DFT results

1. Li2Ba2ZrS5 (space group C2/m), (010) face, 6.0 Å thick film: PBEsol electron affinity (EA) 4.09 eV
2. In3Ga5P7As (space group Cm), neutral P vacancy (site 4 of 7), 32-atom cell, from the pure elements: PBEsol (remark: doubtful: it relaxed to a cell whose proportions differ from the given one's by over 8%) defect formation energy 2.83 eV
3. UCu2Si2 (space group P4/nmm), neutral Si vacancy (5-fold site), 30-atom cell, from the pure elements: MACE-MPA-0 (machine-learned potential) defect formation energy 1.92 eV
4. LaPtGa3 (space group I4mm): PBEsol minimum optical phonon frequency ω_min at the Γ point (imaginary modes negative) 64.78 cm^-1
5. CaFeIrP2 (space group I-4m2), S substituting for P, 1 in 10: HSE06 (remark: doubtful: the cells may differ in a second way, such as a distortion that only some of them made, so their differences needn't come from the stated change) energy of substitution 1.38 eV
6. In2NP (space group P3m1), S substituting for N (site 1 of 3), 1 in 9: r2SCAN (remark: doubtful) energy of substitution -2.05 eV
7. ordered Hf0.5Ti1.5Al (space group P-3m1), Zr dopant on a Ti site (ZrTi) (14-fold site), dopant: Zr, 11.1%: optB88-vdW near-Fermi-level density of states (DOS, window half-width ≈ 0.4 eV) 0.994 states/eV per atom
8. CoPt4Zn (space group P4/mmm), (110) surface, 5.8 Å film: PBEsol vacuum work function 5.38 eV